DFT results

| formula | case | functional | remark | quadrupole coupling C_Q of ¹¹⁵In [MHz] |
|---|---|---|---|---|
| a-InGaZnO₄ | In atom (bonded to 5 O; to 6 O without the defect; 2.43 Å from the defect) at an O vacancy (charge +2; the missing O was bonded to 2 In and 2 Zn; nearest metals Zn at 2.2 Å, In at 2.4 Å, In at 2.4 Å, Ga at 3.0 Å and Zn at 3.5 Å) | LAK on r²SCAN geometries | such values missed their lab check, which had only other elements; a learned potential made the glass; includes a lasting rearrangement of the glass | 157 |